First-principles data

Q: What does r²SCAN+D3(BJ)-ATM give for MgYAu4Zn2 [R-3m]?
A: The electronic DOS in a window of about ±0.4 eV centered on the Fermi energy is 0.349 states/eV per atom.

Q: What does SCAN give for Pt2Sn3 [P63/mmc]?
A: The electronic DOS in a window of about ±0.4 eV centered on the Fermi energy is 0.283 states/eV per atom.

Q: What does HSE06 give for the Sc_Zr defect (site 1 of 2) in Zr3Ta4C7 [C2/m] (1/9 substitution)?
A: The electronic DOS in a window of about ±0.4 eV centered on the Fermi energy is 0.199 states/eV per atom.

Task: estimate the HSE12s result for Co8FeRu5Ni2 [I-42m].
Answer: electronic DOS in a window of about ±0.4 eV centered on the Fermi energy 0.350 states/eV per atom, spin polarization P close to the Fermi level -23.10 % and highest spin magnetic moment among all atomic sites 3.492 μB

Task: estimate the HSE06 result for the Ce_Ti defect in anti-rutile Ti2N (with 25% cerium).
Answer: electronic DOS in a window of about ±0.4 eV centered on the Fermi energy 0.559 states/eV per atom

Task: estimate the LDA result for the neutral V_Mo defect (site 3 of 3) in NbMo7 [R-3m] (32-site supercell).
Answer: electronic DOS in a window of about ±0.4 eV centered on the Fermi energy 0.647 states/eV per atom

Task: estimate the r²SCAN result for the neutral V_Sn defect (next to 1 Si and 3 Sn) in Sn3Si5 [P3m1] (32-site supercell).
Answer: electronic DOS in a window of about ±0.4 eV centered on the Fermi energy 0.228 states/eV per atom

Task: estimate the rev-vdW-DF2 result for Mo substituting for Al in PdAl [P213] (1 in 16).
Answer: electronic DOS in a window of about ±0.4 eV centered on the Fermi energy 0.314 states/eV per atom

Task: estimate the HSE06 result for the neutral V_Au defect in Mg2AuAg [P4/mmm] (32-site supercell).
Answer: electronic DOS in a window of about ±0.4 eV centered on the Fermi energy 0.246 states/eV per atom

Q: What does PBEsol give for Fe7Rh [Im-3m]?
A: The electronic DOS in a window of about ±0.4 eV centered on the Fermi energy is 0.873 states/eV per atom, the spin polarization P close to the Fermi level is 18.38 % and the highest spin magnetic moment among all atomic sites is 2.535 μB.

Q: What does BEEF-vdW give for MoB-type WB?
A: The electronic DOS in a window of about ±0.4 eV centered on the Fermi energy is 0.321 states/eV per atom.

Task: estimate the SG4 result for RhZn2Ga [P4/mmm].
Answer: electronic DOS in a window of about ±0.4 eV centered on the Fermi energy 0.401 states/eV per atom

Task: estimate the PBEsol result for a neutral O interstitial in Zr8C4O [P-4m2] (26-atom cell).
Answer: electronic DOS in a window of about ±0.4 eV centered on the Fermi energy 0.500 states/eV per atom

Task: estimate the PBEsol result for RhPtAg [P2/m].
Answer: electronic DOS in a window of about ±0.4 eV centered on the Fermi energy 1.209 states/eV per atom

Task: estimate the LDA (VWN) result for the Y_Hf defect (12-fold site) in Hf4ZrRh [P4/mmm] (with 25% yttrium).
Answer: electronic DOS in a window of about ±0.4 eV centered on the Fermi energy 1.302 states/eV per atom

Q: What does vdW-DF3-opt2 give for the neutral Pt_i defect in Sc2Pt4ZnSi3 [P-4m2] (30-site supercell)?
A: The electronic DOS in a window of about ±0.4 eV centered on the Fermi energy is 0.570 states/eV per atom.

Q: What does HSE06+D3(BJ) give for the neutral Sb_Hf defect in HfSbSe4 [C2/m] (36-site supercell)?
A: The electronic DOS in a window of about ±0.4 eV centered on the Fermi energy is 0.274 states/eV per atom.

Q: What does vdW-DF3-opt1 give for PdF5 [C2/c]?
A: The electronic DOS in a window of about ±0.4 eV centered on the Fermi energy is 0.884 states/eV per atom.

Q: What does r²SCAN+SOC give for the Ga_Sn defect (8-fold site) in Ni6Cu4Sn3Bi [Cm] (1/9 substitution)?
A: The electronic DOS in a window of about ±0.4 eV centered on the Fermi energy is 0.514 states/eV per atom.

Task: estimate the optPBE-vdW result for the neutral V_Sn defect (site 1 of 3) in Sr2AuCu3Sn4 [P-4m2] (30-site supercell).
Answer: electronic DOS in a window of about ±0.4 eV centered on the Fermi energy 0.434 states/eV per atom

Task: estimate the r²SCAN+rVV10 result for Zr substituting for Hf in HfFe4Al [F-43m] (1 in 4).
Answer: electronic DOS in a window of about ±0.4 eV centered on the Fermi energy 0.716 states/eV per atom, spin polarization P close to the Fermi level -19.09 %, net magnetic moment of the simulation cell (spin only) 29.29 μB and highest spin magnetic moment among all atomic sites 2.223 μB

Task: estimate the LDA result for the neutral H_i defect in BaSrMgPd [R3m] (28-site supercell).
Answer: electronic DOS in a window of about ±0.4 eV centered on the Fermi energy 0.603 states/eV per atom

Q: What does PBEsol give for the neutral Mn_Al defect in MnRuFeAl [R3m] (32-site supercell)?
A: The electronic DOS in a window of about ±0.4 eV centered on the Fermi energy is 0.729 states/eV per atom, the spin polarization P close to the Fermi level is 13.96 %, the net magnetic moment of the simulation cell (spin only) is 3.487 μB and the highest spin magnetic moment among all atomic sites is 2.638 μB.

Q: What does r²SCAN give for a neutral Ni vacancy (next to 4 Co, 2 Cu and 6 Ni) in CoNi4Cu3 [P2/m] (32-atom cell)?
A: The electronic DOS in a window of about ±0.4 eV centered on the Fermi energy is 0.995 states/eV per atom, the spin polarization P close to the Fermi level is -58.10 %, the net magnetic moment of the simulation cell (spin only) is 15.07 μB and the highest spin magnetic moment among all atomic sites is 2.038 μB.

Q: What does r²SCAN give for the neutral V_Hf defect in HfTaAl4 [F-43m] (48-site supercell)?
A: The electronic DOS in a window of about ±0.4 eV centered on the Fermi energy is 0.380 states/eV per atom.

Q: What does HSE06 give for the Y_Ca defect in Ca2Pd3Ag [R-3m] (with 12.5% yttrium)?
A: The electronic DOS in a window of about ±0.4 eV centered on the Fermi energy is 0.313 states/eV per atom.

Q: What does PBEsol give for the Sb_Ge defect (next to 1 Ge, 4 Hf and 4 Ta) in Hf2Ta3Ge4 [P21/c] (1/16 substitution)?
A: The electronic DOS in a window of about ±0.4 eV centered on the Fermi energy is 0.399 states/eV per atom.

Task: estimate the r²SCAN result for Ba3Au2In7 [C2/m].
Answer: electronic DOS in a window of about ±0.4 eV centered on the Fermi energy 0.437 states/eV per atom

Q: What does N12 give for the neutral Ta_Cu defect (next to 3 Cu, 8 Ni and 1 Ta) in TaNi6Cu5 [P2/m] (24-site supercell)?
A: The electronic DOS in a window of about ±0.4 eV centered on the Fermi energy is 0.516 states/eV per atom.

Task: estimate the r²SCAN result for Ti6MoCo5 [C2/m] (remark: doubtful: the cells may be in different spin or electronic states, so their differences needn't come from the stated change).
Answer: electronic DOS in a window of about ±0.4 eV centered on the Fermi energy 0.925 states/eV per atom

Q: What does PBEsol give for Zr5Sb3 [P63/mcm]?
A: The electronic DOS in a window of about ±0.4 eV centered on the Fermi energy is 0.864 states/eV per atom.

Q: What does r²SCAN give for URh2Ge2 [Cmme] (remark: not the ground state)?
A: The electronic DOS in a window of about ±0.4 eV centered on the Fermi energy is 0.938 states/eV per atom, the spin polarization P close to the Fermi level is 50.73 % and the highest spin magnetic moment among all atomic sites is 2.365 μB.